r2SCAN + spin-orbit coupling run on FeCoGe4 [I4/mcm] finished: iron orbital moment m_orb for S ∥ a = 0.055 μB
r2SCAN + spin-orbit coupling run on CrNi5 [Cmmm, no. 65] finished: orbital moment μ_L of Cr for spins parallel to the c axis = 0.008 μB, Cr orbital magnetic moment (spin quantization axis along b) = 0.001 μB
r2SCAN + spin-orbit coupling run on Na2CeVO4 [P2/m] finished: orbital magnetic moment of vanadium with spins along [1 0 −0.97] = -0.042 μB
r2SCAN + spin-orbit coupling run on VPd8 [I4/mmm, no. 139] finished: orbital magnetic moment of vanadium with spins along [0 0.40 1] = 0.021 μB, vanadium orbital moment m_orb for S ∥ a = 0.028 μB
r2SCAN + spin-orbit coupling run on YFe3Ge2 [C2/m, no. 12] finished: orbital magnetic moment of yttrium with spins along [1 0 0.71] = -0.014 μB, orbital magnetic moment of yttrium with spins along [0.01 0 1] = -0.005 μB
r2SCAN + spin-orbit coupling run on Sc4FeRu [P4/mmm] finished: orbital moment μ_L of Fe for spins parallel to the c axis = 0.045 μB, iron orbital moment m_orb for S ∥ a = 0.047 μB
r2SCAN + spin-orbit coupling run on RhPd2Pt5 [Fmmm] finished: Rh orbital magnetic moment (spin quantization axis along b) = 0.056 μB, Pd orbital magnetic moment (spin quantization axis along b) = 0.008 μB, rhodium orbital moment m_orb for S ∥ a = 0.072 μB, palladium orbital moment m_orb for S ∥ a = -0.014 μB
r2SCAN + spin-orbit coupling run on HfZrCo [Ima2, no. 46] finished: orbital magnetic moment of cobalt with spins along [0 0.35 1] = 0.040 μB, orbital magnetic moment of cobalt with spins along [0 1 −0.35] = 0.040 μB
r2SCAN + spin-orbit coupling run on Ba2MnPoO6 [Fm-3m, no. 225] finished: orbital moment μ_L of Mn for spins parallel to the c axis = -0.019 μB, manganese orbital moment m_orb for S ∥ a = -0.018 μB
r2SCAN + spin-orbit coupling run on Sc2Co3Al [P63/mmc] finished: orbital moment μ_L of Sc for spins parallel to the c axis = -0.007 μB, orbital moment μ_L of Al for spins parallel to the c axis = -0.004 μB, scandium orbital moment m_orb for S ∥ a = -0.012 μB, aluminum orbital moment m_orb for S ∥ a = -0.003 μB
r2SCAN + spin-orbit coupling run on HfZr3Co8 [R3m, no. 160] finished: hafnium orbital moment m_orb for S ∥ a = -0.023 μB
r2SCAN + spin-orbit coupling run on Mn(NH3)2Cl2 [C2/m, no. 12] finished: orbital magnetic moment of manganese with spins along [1 0 0.03] = 0.004 μB, Mn orbital magnetic moment (spin quantization axis along b) = 0.003 μB
r2SCAN + spin-orbit coupling run on Sc6Co5Ni [Cmmm] finished: Ni orbital magnetic moment (spin quantization axis along b) = 0.030 μB
r2SCAN + spin-orbit coupling run on CsCrV2O7 [P2/c, no. 13] finished: orbital moment μ_L of Cr for spins parallel to the c axis = -0.025 μB, orbital moment μ_L of V for spins parallel to the c axis = -0.001 μB, orbital magnetic moment of chromium with spins along [1 0 0.24] = -0.025 μB, orbital magnetic moment of vanadium with spins along [1 0 0.24] = -0.002 μB
r2SCAN + spin-orbit coupling run on V2Fe4GeSi [P4/mmm, no. 123] finished: orbital moment μ_L of Fe for spins parallel to the c axis = 0.028 μB, orbital moment μ_L of Fe with magnetisation parallel to [1 −1 0] = 0.028 μB
r2SCAN + spin-orbit coupling run on Ni3Pt4 [R3, no. 146] finished: orbital magnetic moment of nickel with spins along [0.01 0.02 1] = 0.018 μB, orbital magnetic moment of nickel with spins along [1 −0.24 0.01] = 0.014 μB